When the gas-phase reaction TaF2Cl3 → TaFCl3 + F is calculated with a collision-limit estimate on PBE0-D3(BJ) (remark: not checked against measurements), the maximum possible log10 k∞ at 200 °C, k∞ in s⁻¹ is -39.6, the maximum possible log10 k∞ at 300 °C, k∞ in s⁻¹ is -29.5 and the maximum possible log10 k∞ at 400 °C, k∞ in s⁻¹ is -22.4.
We ran a collision-limit estimate on ωB97M(2)//PBE0-D3(BJ) on the gas-phase reaction MnI(CO)5 → Mn(CO)5 + I (remark: not checked against measurements) and found that its maximum possible log10 k∞ at 200 °C, k∞ in s⁻¹ is -7.9, its maximum possible log10 k∞ at 300 °C, k∞ in s⁻¹ is -3.5 and its maximum possible log10 k∞ at 400 °C, k∞ in s⁻¹ is -0.5.
When the gas-phase reaction MoI4 → MoI3 + I is calculated with a collision-limit estimate on CCSD(T)//PBE0-D3(BJ) (remark: not checked against measurements), the maximum possible log10 k∞ at 200 °C, k∞ in s⁻¹ is -6.7, the maximum possible log10 k∞ at 300 °C, k∞ in s⁻¹ is -2.5 and the maximum possible log10 k∞ at 400 °C, k∞ in s⁻¹ is 0.4.
We ran a collision-limit estimate on PBE0-D3(BJ) on the gas-phase reaction MoO2Cl2(NCMe) → MoO2Cl2 + MeCN (NCMe: acetonitrile) (remark: not checked against measurements; at the collision or kT/h limit) and found that its maximum possible log10 k∞ at 200 °C, k∞ in s⁻¹ is 13.0.
We ran a collision-limit estimate on ωB97M-V//PBE0-D3(BJ) on the gas-phase reaction Ti(SiMe3)4 → Ti(SiMe3)3 + SiMe3 (remark: not checked against measurements) and found that its maximum possible log10 k∞ at 200 °C, k∞ in s⁻¹ is -1.1, its maximum possible log10 k∞ at 300 °C, k∞ in s⁻¹ is 2.6 and its maximum possible log10 k∞ at 400 °C, k∞ in s⁻¹ is 5.2.
When the gas-phase reaction GaH2(NEt2) → GaH2 + NEt2 is calculated with a collision-limit estimate on PBE0-D3(BJ) (remark: not checked against measurements), the maximum possible log10 k∞ at 200 °C, k∞ in s⁻¹ is -16.2, the maximum possible log10 k∞ at 300 °C, k∞ in s⁻¹ is -10.1 and the maximum possible log10 k∞ at 400 °C, k∞ in s⁻¹ is -5.8.
When the gas-phase reaction IrCp(cod) → Ir(cod) + Cp (cod: 1,5-cyclooctadiene) is calculated with a collision-limit estimate on ωB97M-V//PBE0-D3(BJ) (remark: not checked against measurements), the maximum possible log10 k∞ at 200 °C, k∞ in s⁻¹ is -32.4, the maximum possible log10 k∞ at 300 °C, k∞ in s⁻¹ is -23.2 and the maximum possible log10 k∞ at 400 °C, k∞ in s⁻¹ is -16.6.
When the gas-phase reaction Rh(iPr-amd)(C2H4)2 → Rh(iPr-amd)(C2H4) + C2H4 (iPr-amd: N,N'-diisopropylacetamidinato) is calculated with a collision-limit estimate on ωB97M(2)//PBE0-D3(BJ) (remark: not checked against measurements), the maximum possible log10 k∞ at 200 °C, k∞ in s⁻¹ is 1.5, the maximum possible log10 k∞ at 300 °C, k∞ in s⁻¹ is 4.6 and the maximum possible log10 k∞ at 400 °C, k∞ in s⁻¹ is 6.7.
When the gas-phase reaction PdI → Pd + I is calculated with a collision-limit estimate on ωB97M(2)//PBE0-D3(BJ) (remark: not checked against measurements), the maximum possible log10 k∞ at 200 °C, k∞ in s⁻¹ is -7.2, the maximum possible log10 k∞ at 300 °C, k∞ in s⁻¹ is -3.5 and the maximum possible log10 k∞ at 400 °C, k∞ in s⁻¹ is -1.0.
When the gas-phase reaction WCl3(OH)3 → WCl2(OH)3 + Cl is calculated with a collision-limit estimate on r2SCAN-D4//PBE0-D3(BJ) (remark: not checked against measurements), the maximum possible log10 k∞ at 200 °C, k∞ in s⁻¹ is -12.6, the maximum possible log10 k∞ at 300 °C, k∞ in s⁻¹ is -7.4 and the maximum possible log10 k∞ at 400 °C, k∞ in s⁻¹ is -3.8.
When the gas-phase reaction GeH2Cl2 → GeHCl2 + H is calculated with a collision-limit estimate on ωB97M-V//PBE0-D3(BJ) (remark: not checked against measurements), the maximum possible log10 k∞ at 200 °C, k∞ in s⁻¹ is -19.7, the maximum possible log10 k∞ at 300 °C, k∞ in s⁻¹ is -13.3 and the maximum possible log10 k∞ at 400 °C, k∞ in s⁻¹ is -8.7.
We ran a collision-limit estimate on r2SCAN-D4//PBE0-D3(BJ) on the gas-phase reaction WO2Me2 → WO2Me + Me (remark: not checked against measurements) and found that its maximum possible log10 k∞ at 200 °C, k∞ in s⁻¹ is -17.7, its maximum possible log10 k∞ at 300 °C, k∞ in s⁻¹ is -11.4 and its maximum possible log10 k∞ at 400 °C, k∞ in s⁻¹ is -7.0.
When the gas-phase reaction B(NMe2)(OH)2 → B(OH)2 + NMe2 is calculated with a collision-limit estimate on ωB97M-V//PBE0-D3(BJ) (remark: not checked against measurements), the maximum possible log10 k∞ at 200 °C, k∞ in s⁻¹ is -34.7, the maximum possible log10 k∞ at 300 °C, k∞ in s⁻¹ is -25.3 and the maximum possible log10 k∞ at 400 °C, k∞ in s⁻¹ is -18.7.
When the gas-phase reaction Si(NMe2)3 → Si(NMe2)2 + NMe2 is calculated with a collision-limit estimate on ωB97M-V//PBE0-D3(BJ) (remark: not checked against measurements), the maximum possible log10 k∞ at 200 °C, k∞ in s⁻¹ is -1.6, the maximum possible log10 k∞ at 300 °C, k∞ in s⁻¹ is 1.9 and the maximum possible log10 k∞ at 400 °C, k∞ in s⁻¹ is 4.4.
We ran a collision-limit estimate on ωB97M-V//PBE0-D3(BJ) on the gas-phase reaction Ta(NMe2)2 → Ta(NMe2) + NMe2 (remark: not checked against measurements) and found that its maximum possible log10 k∞ at 200 °C, k∞ in s⁻¹ is -23.3, its maximum possible log10 k∞ at 300 °C, k∞ in s⁻¹ is -15.8 and its maximum possible log10 k∞ at 400 °C, k∞ in s⁻¹ is -10.5.
When the gas-phase reaction [La(iBu)3]2 → 2 La(iBu)3 is calculated with a collision-limit estimate on r2SCAN-D4//PBE0-D3(BJ) (remark: not checked against measurements), the maximum possible log10 k∞ at 200 °C, k∞ in s⁻¹ is 2.5, the maximum possible log10 k∞ at 300 °C, k∞ in s⁻¹ is 5.5 and the maximum possible log10 k∞ at 400 °C, k∞ in s⁻¹ is 7.6.